Simulation summary

Q: What does GGA-PBE give for MgZnNF (P3m1, No. 156)?
A: The compression modulus is 81 GPa.

Task: estimate the GGA-PBEsol result for rock-salt aluminum nitride.
Answer: compression modulus 264 GPa
When it is measured, the bulk modulus is 221 GPa (rocksalt).

Q: What does WC give for BaSnTi2O6 (Amm2, No. 38)?
A: The compression modulus is 94 GPa.

Q: What does vdW-DF-cx give for Ga2AlSb3 (I-4m2, No. 119)?
A: The compression modulus is 51 GPa.

Task: estimate the MACE-MPA-0 (machine-learned potential) result for cubic perovskite barium ruthenate (at 4 GPa).
Answer: compression modulus 181 GPa

Task: estimate the GGA-PBEsol result for MoNi (P4/mmm).
Answer: compression modulus 261 GPa

Q: What does PET-OMat-S (machine-learned potential) give for BaZn2B2 (I4/mmm, No. 139)?
A: The compression modulus is 57 GPa.

Q: What does r²SCAN give for AgZn (R-3m)?
A: The compression modulus is 104 GPa.

Task: estimate the MACE-MPA-0 (machine-learned potential) result for Al2NP (P-4m2, No. 115) (on the lattice of Ga2NP).
Answer: compression modulus 84 GPa

Q: What does PET-MAD-S 1.6 (machine-learned potential) give for TiTaAl4 (Amm2, No. 38)?
A: The compression modulus is 115 GPa.

Q: What does GGA-PBEsol give for In2GaAs3 (I-4m2, No. 119) (on the lattice of In2GaP3)?
A: The compression modulus is 97 GPa.

Task: estimate the PET-OMAD-S (machine-learned potential) result for In4GaSb5 (Imm2, No. 44).
Answer: compression modulus 41 GPa

Q: What does GGA-PBEsol give for perovskite KTO?
A: The compression modulus is 204 GPa.
Experimentally, KTaO3 (Pm-3m) has a bulk modulus of 230 GPa.

Q: What does PET-OMat-S (machine-learned potential) give for TaNb (Pm-3m, No. 221) (at 4 GPa)?
A: The compression modulus is 193 GPa.

Task: estimate the GGA-PBEsol result for CsScF4 (I-4m2) (on the lattice of CsGaF4).
Answer: compression modulus 24 GPa

Q: What does PET-OMat-S (machine-learned potential) give for TaNb5N6 (Pmm2, No. 25)?
A: The compression modulus is 321 GPa.

Task: estimate the GGA-PBE result for Sn (tin) (Fd-3m, No. 227) (at 8 GPa).
Answer: compression modulus 72 GPa
In the lab, Sn (α (diamond cubic), Fd-3m) at ambient pressure shows a bulk modulus of 42.6 GPa.

Task: estimate the CHGNet 0.3.0 (machine-learned potential) result for InGaN2 (P3m1).
Answer: compression modulus 127 GPa

Q: What does MACE-MPA-0 (machine-learned potential) give for SnCu3Hf4O12 (Im-3, No. 204)?
A: The compression modulus is 194 GPa.

Task: estimate the PET-MAD-S 1.6 (machine-learned potential) result for K4LiAlF8 (C2/m, No. 12).
Answer: compression modulus 41 GPa

Task: estimate the SevenNet-l3i5+D3(BJ) (machine-learned potential) result for ScIn2AlO6 (R3, No. 146).
Answer: compression modulus 172 GPa

Q: What does PET-MAD-S 1.6 (machine-learned potential) give for Pb2SbBr (P4/mmm)?
A: The compression modulus is 39 GPa.

Q: What does MACE-MPA-0 (machine-learned potential) give for MgZn5Te6 (Cm, No. 8)?
A: The compression modulus is 44 GPa.

Task: estimate the BLYP+D3(BJ) result for Mg2CdZnTe4 (P3m1, No. 156).
Answer: compression modulus 43 GPa

Task: estimate the LDA result for Sc4C3N (Pm-3m, No. 221).
Answer: compression modulus 186 GPa

Task: estimate the Stillinger-Weber (force field) result for HgZn2STe2 (P3m1, No. 156).
Answer: compression modulus 68 GPa

Q: What does GFN1-xTB (tight binding) give for rock-salt gallium(III) arsenide (Fm-3m, No. 225)?
A: The compression modulus is 68 GPa.
When GaAs (F-43m) is measured, the bulk modulus is 75.5 GPa (300 K, adiabatic).

Q: What does Stillinger-Weber (force field) give for Zn2SeTe (P3m1)?
A: The compression modulus is 78 GPa.

Q: What does SevenNet-l3i5+D3(BJ) (machine-learned potential) give for MgCdSn2O6 (R3, No. 146)?
A: The compression modulus is 139 GPa.

Q: What does GGA-PBE give for PbSiC2 (P63mc, No. 186)?
A: The compression modulus is 133 GPa.

Task: estimate the PET-OMat-S (machine-learned potential) result for HfNiSi4 (R-3m).
Answer: compression modulus 132 GPa

Task: estimate the PET-OMat-S (machine-learned potential) result for TiMoAl6 (C2/m, No. 12).
Answer: compression modulus 121 GPa